First-principles data

r²SCAN+rVV10 gives the etch step (*Si)2(*SiH)Si(OCH3) + H2O(g) → (*Si)2Si(OCH3)(OH) + *SiH2 (H2O breaking the Si-Si dimer bond) on H-terminated Si(100)-(2×1) (one H per dimer atom) (1.18 nm² cell) an out-of-plane dipole change per cell at the transition state (relative to the surface before reaction, positive outwards) of 0.36 e Å, a Hirshfeld atomic charge q(O) of the reacting atom at the TS of -0.14 e, a Hirshfeld atomic charge q(H) of the reacting atom at the TS of 0.11 e and a change in outward dipole moment per cell from the initial surface to the adsorbed products of 0.17 e Å.

r²SCAN+rVV10 predicts that the etch step (*O)SiF3 + HF(g) + H2O(g) → *OH + H2O(g) + SiF4(g) (HF breaking the last Si-O back bond, with H2O as the proton's relay; once the site has reacted with 2 HF) on α-cristobalite SiO2(101) with a surface fluorine density of 4.9 nm⁻² (1.63 nm² cell) (remark: the saddle covers only a later part of the step) has an out-of-plane dipole change per cell at the transition state (relative to the surface before reaction, positive outwards) of -0.04 e Å.